Simulation summary

When hexagonal Y<sub>5</sub>AlP<sub>6</sub> (space group P-6m2) is calculated with PBEsol, the calculated energy gap is 0.00 eV.